DFT results

When heavily Cd-doped 4H-SiC (P6_3mc) with 6.25% substitution on the C sublattice (3.0×10²¹ cm⁻³) (neutral impurity under periodic boundary conditions, hexagonal-layer site surrounded by 4 Si, site-symmetry group 3m, cell held at the undoped r2SCAN lattice, without spin-orbit coupling) is calculated with HSE06 on r2SCAN geometries (remark: not checked against measurements; the structure may be peculiar to so small a cell; another form is close in energy, and other methods may prefer it), the calculated mean energy of the Cd p in-gap level relative to the valence band maximum is 3.25 eV, the calculated bottom of the Cd p in-gap level, above E_VBM is 3.01 eV, the calculated top of the Cd p impurity level in the band gap, relative to the valence band maximum is 3.40 eV, the occupied fraction of the Cd p-like level inside the energy gap is 0.0 % and the Cd-atom weight of the Cd p gap level is 32 %.